First-principles data

We ran SevenNet-0 (machine-learned potential) on NiPt3Si4 (Cmc21, #36) ((001)-plane biaxial strain: -2%) and found that its strain energy is 5.433 meV per atom and its mean in-plane stress (negative in compression) is -3.113 GPa.
We ran PET-OMat-S (machine-learned potential) on Zr2SrBaO6 (Amm2, #38) ((010)-plane biaxial strain: -1.5%) and found that its strain energy is 5.982 meV per atom and its mean in-plane stress (negative in compression) is -4.572 GPa.